Simulation summary

Hg$_2$MnTe$_3$ (Cm), under +1.5% shear between [010] and [001] / DFT (PBE) / total magnetic moment per atom: 0.00 μB per atom